[PBEsol] Si5C3 in I-42m, neutral C on the Si site (CSi) (4-fold site), cell size N_atoms = 32: calculated gap between filled and empty levels = 0.147 eV
[PET-OMAD-S+D3(BJ) (machine-learned potential)] Cd5ZnSeTe5 in Cm, Sb on the Te site (SbTe) (site 1 of 5), 1-in-15 replacement: substitution energy = 1.25 eV
[PBEsol] La3ScZn4 in P4/mmm, (110) surface, 12.3 Å film: density of states within about 0.2 eV of the Fermi level = 1.012 states/eV per atom
[r2SCAN] Zr2NiAsP in P63/mmc, neutral Ni-on-As antisite, 30-atom cell: density of states within about 0.4 eV of the Fermi level = 0.407 states/eV per atom